First-principles data

## Ba₂MgS₃ in P-6, #174
SevenNet-0 (machine-learned potential) results
remark: without LO-TO splitting
highest optical phonon frequency at Γ: 346 cm^-1

## Co₃Fe in C2/m, #12
EAM (force field) results
lowest optical-branch frequency at the BZ center (negative for an imaginary mode): 120.0 cm^-1

## GaB₃N₂P₂ in Pmm2, #25, at 2 GPa
GLLB-SC results
average electron effective mass: 0.48 m0

## Ge4SSe3 in Pm
rVV10 results
hole conductivity effective mass (directional harmonic mean): 0.636 m0

## L10 TiGa
PBE results
DOS within ~0.2 eV of EF: 0.710 states/eV per atom
average electron speed at the Fermi level: 4.224 10⁵ m/s

## PdSeO₃ (palladium selenite), 2D form, -1.5% biaxial strain in its plane
PBEsol results
strain energy per atom: 1.155 meV atom⁻¹
average in-plane stress (tensile positive): -0.360 N/m

## K₃TaO₈ in I-42m, #121, +0.75% biaxial strain in the (001) plane
HSE06@PBE results
computed VBM–CBM gap: 5.61 eV

## PbSiGe2 in Pmm2, +0.8% uniaxial strain along [100]
PBE results
DOS within ~0.2 eV of EF: 0.089 states/eV per atom
strain energy per atom: 0.395 meV atom⁻¹
uniaxial stress (+ tensile, − compressive): 0.581 GPa

## β-gallia in C2/m, #12
RPBE results
remark: doubtful: it includes the strain energy of another functional's geometry
ΔHf: -1.58 eV/atom
measured: formation enthalpy = -1080 kJ/mol (298 K)

## MgHg₂N₂ in P-3m1, #164
PW91 results
volume: 14.5 Å3/atom

## La₂ScAlO₆ in P4/mmm, #123, at 4 GPa
MACE-MPA-0 (machine-learned potential) results
volume: 12.0 Å3/atom

## Ru2AsS in Pmm2, at 5 GPa
LDA results
DOS within ~0.2 eV of EF: 0.505 states/eV per atom
average electron speed at the Fermi level: 3.780 10⁵ m/s